Compound & Symmetry & Method & Result \\
\hline
As1 Cs3 S3 & P2$_{1}$/c & a learned potential, on a structure that the potential relaxed and DFT didn't & equilibrium volume V$_{0}$ from ML force field relaxation only (no DFT relaxation) 36.12 A^3/atom; MLIP formation energy (MLIP-relaxed structure, no DFT relaxation) -1.104 eV per atom; ΔE$_{MLIP}$ vs. competing phases (MLIP-relaxed, not DFT-relaxed) 32 meV per atom \\
Cs1 Fe1 O4 Tl4 & I-4 & DFT-PBE & density 6.01 g cm⁻³; energy above the convex hull of competing phases 82 meV per atom; cohesive energy 3.46 eV per atom \\